Calculated properties

DFT-r2SCAN gives ZrCuSiAs-type LaMnAsO a magnetic moment per atom of 0.00 μ_B/atom.
an optimally tuned hybrid (PBE-based) predicts that hexagonal Y2O2S has an optimally tuned short-range exact-exchange fraction of 33.2 % and a WF spread Ω for the orbital used to tune the hybrid of 2.15 Å².
DFT-r2SCAN gives KAgF3 in Fd-3m, cubic a crystal density of 3.85 g/cm3, a cohesion energy of 3.18 eV/atom and a DOS at E_F of 0.326 per eV per atom.
vdW-DF-cx gives Pd4SbTe7 in R3 a crystal density of 8.37 g/cm3, a decomposition energy ΔE_d (compound minus competing phases) of 27 meV atom⁻¹ and a DOS at E_F of 0.52 per eV per atom.